[DFT (LDA)] YSc2In2N5(010) (Imm2), t_film = 9.2 Å: electron affinity = 3.29 eV
[r²SCAN+rVV10] TaSnS2Se2 (Pm), sheet, 1 layer (remark: doubtful: it includes the strain energy of another functional's geometry): formation energy = -0.69 eV per atom
[DFT-PBEsol] Ni2GaBi(010) (Pmc21), t_film = 18.0 Å: mean distance to the nearest neighbour = 2.432 Å, distance between the film's outermost nuclei = 16.65 Å, shortest distance between two atoms = 2.359 Å
[SevenNet-l3i5 (machine-learned potential)] ordered Sn0.75Ge0.25O2 (Immm), neutral tin vacancy (site 2 of 2), vs. pure elements, 24 atoms/cell: formation energy = 11.55 eV
[DFT-PBEsol] LaAgOS (lanthanum silver oxysulfide) (P4/nmm) (remark: doubtful: it includes the strain energy of another functional's geometry): formation energy = -2.12 eV per atom
[DFT-r2SCAN] ordered W0.5Mo0.5Al5 (P312), germanium on the aluminum site (site 5 of 5), 1-in-40 replacement (remark: doubtful: it includes the strain energy of another functional's geometry): substitution energy = 0.77 eV
[DFT-PBE] ordered Cd0.5Zn0.5O (P3m1), nitrogen on the oxygen site (next to 1 Cd and 3 Zn), 25% N doping (remark: doubtful: the moment doesn't fit the electron count, so bands are partly filled on this k-mesh): calculated gap between filled and empty levels = 0.000 eV
[PBEsol+D3(BJ)] Au3Cd2(001) (C2/m), t_film = 4.7 Å (remark: doubtful: it includes the strain energy of another functional's geometry): surface energy = 1.52 J/m²
[DFT-r2SCAN] CsCl-type CoFe(110), t_film = 5.9 Å (remark: doubtful: it includes the strain energy of another functional's geometry): surface energy = 2.71 J/m²
[PBE+D3(BJ)] WSSe (Cm), neutral S-on-Se antisite (site 1 of 4), 24-atom cell, from the pure elements: formation energy = -0.58 eV
[DFT-PBE] ordered In0.25Ga0.75As(010) (Cm), t_film = 8.2 Å: electron affinity = 3.59 eV
[rev-vdW-DF2] YAl2 (yttrium dialuminide) (Fd-3m), lutetium on the yttrium site, 1-in-8 replacement (remark: doubtful): density of states within about 0.4 eV of the Fermi level = 0.496 states/eV per atom
[DFT-r2SCAN] Mn5Si3-type pentatitanium trisilicide: density of states within about 0.4 eV of the Fermi level = 0.633 states/eV per atom
[MACE-MPA-0 (machine-learned potential)] ordered Mg0.5Zn0.5O (Pmmm): formation energy = -2.13 eV per atom
[DFT-PBEsol] epsilon-Ag3Sn(100) (Pmmn), t_film = 7.2 Å: surface energy = 0.79 J/m²
[DFT-PBEsol] GdZnSi (P-6m2), (11-20) surface, 4.1 Å film: mean distance to the nearest neighbour = 2.587 Å, distance between the film's outermost nuclei = 2.520 Å, shortest distance between two atoms = 2.421 Å